## platinum at the Σ5 (210)[001] symmetric tilt grain boundary in fcc rhodium, solute coverage of one atom per 0.81 nm²
r²SCAN results
remark: this method missed its lab check
solute binding energy at the most stable site relative to a substitutional site in bulk Rh, negative if bound: -0.29 eV